Simulation summary

AM05 gives Cu substituting for Fe in FeIn2Se4 (I-4) (1 in 5) (remark: doubtful: it includes the strain energy of another functional's geometry) an energy of substitution of -0.76 eV.

HSE06 predicts that Ti substituting for Zr in ZrS (I41md) (1 in 18) has an energy of substitution of 0.65 eV.

HSE06 gives Ge replacing Si (Ge_Si) (next to 4 Pt, 3 Si and 3 Ti) in TiPtSi2 (Pmn2_1) (sublattice concentration 1/16) (remark: doubtful: it includes the strain energy of another functional's geometry) an energy of substitution of 0.55 eV.

PET-OMAD-S (machine-learned potential) predicts that Hf substituting for Ca in CaMg3 (P63/mmc) (1 in 12) has an energy of substitution of 0.97 eV.

PBEsol predicts that Sn replacing Cu (Sn_Cu) in stannite-type Cu2ZnGeS4 (sublattice concentration 1/10) has an energy of substitution of 2.26 eV.

r2SCAN gives Ni substituting for Zn in ZrTiZn4 (F-43m) (1 in 16) an energy of substitution of 0.01 eV.

r2SCAN+rVV10 predicts that Tl replacing Cd (Tl_Cd) in BeCd4Te5 (I-4) (sublattice concentration 1/12) (remark: doubtful: it includes the strain energy of another functional's geometry) has an energy of substitution of 1.31 eV.

r2SCAN+D3(BJ)-ATM predicts that Zn substituting for Nb in InNbO4 (P2/c) (1 in 4) has an energy of substitution of 11.09 eV.

PBEsol predicts that Zn substituting for Al (site 1 of 3) in GaAlPSb (Pm) (1 in 12) has an energy of substitution of 0.49 eV.

HSE06 predicts that As replacing Ge (As_Ge) (4-fold site) in LiLaGe2 (Pnma) (sublattice concentration 1/16) has an energy of substitution of -0.35 eV.

PBEsol gives Sb replacing Sn (Sb_Sn) (site 2 of 2) in NbPd12Sn3 (P4/mmm) (sublattice concentration 1/6) an energy of substitution of 0.70 eV.

PBEsol gives Sb replacing Fe (Sb_Fe) (next to 8 Fe) in D03 Fe3Ge (sublattice concentration 1/24) an energy of substitution of 1.99 eV.

r2SCAN+D4 gives Cs replacing Ba (Cs_Ba) (10-fold site) in Ba4Al5 (P6_3/mmc) (sublattice concentration 1/16) (remark: doubtful: the cells may be in different spin or electronic states, so their differences needn't come from the stated change) an energy of substitution of 0.60 eV.

PBEsol gives Sn replacing Bi (Sn_Bi) in Bi2Pd (Pa-3) (sublattice concentration 1/16) an energy of substitution of -0.11 eV.

PET-OMat-S (machine-learned potential) gives Cd replacing Ga (Cd_Ga) (5-fold site) in La2Au4ZnGa3 (P-4m2) (sublattice concentration 1/12) an energy of substitution of 0.68 eV.

HSE06 predicts that Si replacing Ge (Si_Ge) in Y6ZnGeN8 (P-42m) (sublattice concentration 1/4) has an energy of substitution of -1.90 eV.